Calculations on SnCdP2 (I-42d) (constrained to the ZnSnP2 lattice) with DFT-PBEsol (remark: without LO-TO splitting) yield a highest-frequency Γ mode without LO–TO splitting of 394 1/cm. With DFT-PBEsol, we obtain for Zr2PbBaO6 (I-42m) (remark: without LO-TO splitting) a highest-frequency Γ mode without LO–TO splitting of 781 1/cm. With DFT (LDA), we obtain for ilmenite CdSnO3 (R-3) (+3% uniaxial strain along [0001], other dimensions held) an average nearest-neighbor distance of 2.091 angstrom, a shortest center-to-vertex distance in the Sn coordination polyhedron of 2.057 angstrom and a maximum distance from Sn to its first-shell neighbors of 2.114 angstrom. With WC, we obtain for ordered NaCl0.8I0.2 (P4/mmm) (remark: doubtful) a directionally averaged hole effective mass (harmonic mean) of 0.571 mₑ. Calculations on MoCo3 (P-6m2) with DFT-PBE yield a crystallographic density Dx of 9.285 g/cm^3, an average nearest-neighbor distance of 2.501 angstrom, an a-axis lattice constant of 2.611 angstrom, a cell parameter along the c axis of 8.261 angstrom and an average distance from the Co site to its 12 nearest neighbors of 2.569 angstrom. With HSE06@PBE, we obtain for InBAsP (Pmn21) ((001) biaxial strain, ε = -1.6%) a computed min. direct gap of 0.893 eV. Calculations on V4FeCuO12 (P-1) with DFT (LDA) yield a frequency of the lowest Γ-point optical mode (negative values denote imaginary frequencies) of -60.17 1/cm. Calculations on Sn2Ni2CuAg3 (Amm2) with DFT-r2SCAN (remark: doubtful: it includes the strain energy of another functional's geometry) yield a formation enthalpy of 0.1 eV atom⁻¹.